First-principles data

Crystal; Case; Theory; Remark; Initial-state O 1s core-level binding energy shift relative to the O average in the defect-free film [eV]; O 1s binding energy shift in the initial-state approximation, relative to the same atom without the defect [eV]
low-density amorphous InGaZnO4 (4.75 g/cm³); "O atom (neighbours Zn at 1.94 Å (which has 4 O), Zn at 1.95 Å (4 O), In at 2.03 Å (5 O); 2.83 Å from the defect) at an O vacancy holding one H (charge -1; as H on metal; the missing O was bonded to 1 In, 1 Ga and 1 Zn; nearest metals Zn at 1.6 Å, Ga at 2.0 Å, In at 2.5 Å, Ga at 3.2 Å and Zn at 3.7 Å)"; DFT (r2SCAN); "not checked against measurements; a learned potential made the glass; metals trap two of the electrons, and in HSE06 such forms are almost never as stable as charge +1; without the cell's charged background, about 0.2 eV higher per unit of positive charge; with the core hole its sign may differ"; -0.76; -1.09